r²SCAN run on low-cristobalite gallium(III) phosphate finished: max. EO coefficient r_ij = 1.01 pm/V, largest EO figure of merit n³r = 3.89 pm/V, maximum electro-optic figure of merit n³r/ε (ε along the field) = 0.88 pm/V
r²SCAN+rVV10 and r²SCAN run on orthorhombic Cd4Te3S (space group Pmn21) (remark: signs depend on the cell's orientation) finished: piezoelectric coefficient e15 = 0.10 C/m², piezoelectric coefficient e24 = 0.10 C/m², piezoelectric coefficient e31 = 0.12 C/m², piezoelectric coefficient e32 = 0.13 C/m², piezoelectric coefficient e33 = -0.19 C/m²
r²SCAN+rVV10 run on monoclinic CrTeS4 (space group P2/m) (remark: without LO-TO splitting) finished: ω_max(Γ) = 360 1/cm
r²SCAN run on hexagonal NbCrSi (space group P-62m) finished: root-mean-square displacement of niobium along the c axis at 298 K = 0.059 Å, Nb RMS displacement ⊥ c at 298 K = 0.058 Å, root-mean-square displacement of chromium along the c axis at 298 K = 0.075 Å, Cr RMS displacement ⊥ c at 298 K = 0.059 Å, root-mean-square displacement of silicon along the c axis at 298 K = 0.060 Å, Si RMS displacement ⊥ c at 298 K = 0.067 Å
PBEsol + spin-orbit coupling run on tetragonal tantalum diboride (TaB2) (space group I41/amd) finished: ρ (I ∥ a) at 300 K = 8.6 μΩ·cm, c-axis resistivity at 300 K = 9.5 μΩ·cm; vs lab value: TaB2 (P6/mmm): resistivity 14 μΩ cm (298 K, probably sintered sample)
r²SCAN run on cubic Pt6CuGa (space group Fm-3m) finished: phonon energy at 50% accumulation of the 77 K electrical resistivity = 9.6 meV
r²SCAN+rVV10 run on MgSnTe2 (space group P3m1), at 300 K finished: lattice thermal conductivity = 2.0 W/(m K), lattice thermal conductivity κ_pure of isotopically pure material = 2.1 W/(m K), phonon thermal conductivity κ_ph in grains of size 100 nm = 1.4 W/(m K), lattice thermal diffusivity (D_lat) = 1.7 mm²/s, volumetric specific heat at constant volume = 1.18 MJ/(m³ K), heat-capacity-weighted relative anharmonic linewidth (% of phonon frequency) = 1.6
r²SCAN+U run on monoclinic La2AlVO6 (space group P21/c) finished: rms displacement of V along the a axis at 298 K = 0.054 Å, square root of the b-axis mean-square displacement of V at 298 K = 0.055 Å, root-mean-square displacement of vanadium along the c axis at 298 K = 0.053 Å, rms displacement of O along the a axis at 298 K = 0.079 Å, square root of the b-axis mean-square displacement of O at 298 K = 0.084 Å, root-mean-square displacement of oxygen along the c axis at 298 K = 0.080 Å